MgInAl [I4mm], neutral In-on-Mg antisite, 27-atom cell, from the pure elements
functional: PBEsol
remark: doubtful
formation energy E$_f$: 0.23 eV